We ran SCAN+rVV10 on Ru2PtAl3(101) surface [P4/mmm] (11.4 Å thick layer) (remark: doubtful: it includes the strain energy of another functional's geometry) and found that its surface energy is 2.93 J m-2.

When PdCu3(100) surface [I4/mmm] (7.4 Å thick layer) is calculated with HISS+SOC (remark: doubtful: it includes the strain energy of another functional's geometry), the surface energy is 1.41 J m-2.

When NbRh2Al3(110) surface [P4/mmm] (6.2 Å thick layer) is calculated with HSEsol+SOC (remark: doubtful: it includes the strain energy of another functional's geometry), the surface energy is 2.29 J m-2.

We ran DFT-HSE06 on Mg3Au2In(101) surface [P4/mmm] (6.3 Å thick layer) (remark: doubtful: it includes the strain energy of another functional's geometry) and found that its surface energy is 0.90 J m-2.

When the (101) surface of CaZn4Al2 [I4/mmm] (12.3 Å film) is calculated with DFT-HSE06 (remark: doubtful: it includes the strain energy of another functional's geometry), the surface energy is 0.78 J m-2.

We ran MS-PBEl on TaNiSi(10-11) surface [R-3m] (13.2 Å thick layer) (remark: doubtful: it includes the strain energy of another functional's geometry) and found that its surface energy is 2.33 J m-2.

We ran DFT-HSE06 on Sc6MnAs2(10-10) surface [P-62m] (12.5 Å thick layer) (remark: doubtful: it includes the strain energy of another functional's geometry) and found that its surface energy is 1.06 J m-2.

We ran HISS on the (110) surface of Ti2MoAu [Fm-3m] (4.5 Å film) (remark: doubtful: it includes the strain energy of another functional's geometry) and found that its surface energy is 2.15 J m-2.

When BaPdZn2(001) surface [Cmcm] (3.8 Å thick layer) is calculated with DFT-HSE06 (remark: doubtful: it includes the strain energy of another functional's geometry), the surface energy is 0.64 J m-2.

We ran PET-OMat-S (machine-learned potential) on LiFePb2O6(010) surface [C2/c] (7.9 Å thick layer) (remark: not the ground state) and found that its surface energy is 0.72 J m-2.

When Ba2PI(11-20) surface [R-3m] (7.0 Å thick layer) is calculated with vdW-DF-C09 (remark: doubtful: it includes the strain energy of another functional's geometry), the surface energy is 0.79 J m-2.

We ran vdW-DF-cx on the (11-20) surface of ScAgGe [P-6m2] (4.3 Å film) (remark: doubtful: it includes the strain energy of another functional's geometry) and found that its surface energy is 1.38 J m-2.

When YbAu3(001) surface [Pmmn] (15.6 Å thick layer) is calculated with DFT-HSE06 (remark: doubtful: it includes the strain energy of another functional's geometry), the surface energy is 0.77 J m-2.

We ran r2SCAN+SOC on AgAuCuSn(001) surface [P21/m] (10.4 Å thick layer) (remark: doubtful: it includes the strain energy of another functional's geometry) and found that its surface energy is 0.58 J m-2.

When the (001) surface plane of gallium(II) oxide (GaO) [P41212] (9.0 Å thick layer) is calculated with vdW-DF (remark: doubtful: it includes the strain energy of another functional's geometry), the surface energy is 1.46 J m-2.

We ran DFT-HSE06 on Pd5Se4(010) surface [P21/c] (4.6 Å thick layer) (remark: doubtful: it includes the strain energy of another functional's geometry) and found that its surface energy is 0.69 J m-2.